Computed values

## bare Al(100), one impact of a neutral 50 eV Ar atom, incident along the normal, aimed at a point 0.1 Å from the highest Al atom, on a line that passes 0.10 Å from Al at the top and 1.90 Å from Al 2.1 Å below the top, slab at 0 K, depths below the host's highest atom, negative above it
r²SCAN molecular dynamics results
remark: one trajectory, not a mean
kinetic energy of the substrate at t = 296.1 fs: 3.29 eV